First-principles data

Task: estimate the GGA-PBEsol result for NiCo₃ [P2/m] (uniaxial strain ∥ [001]: +1%).
Answer: density of states within about 0.2 eV of the Fermi level 0.859 states/eV per atom, spin polarisation near the Fermi level -64.63 %, largest spin moment on one atom 1.653 μB, energy relative to the unstrained cell 1.261 meV/atom and uniaxial stress, positive in tension 3.902 GPa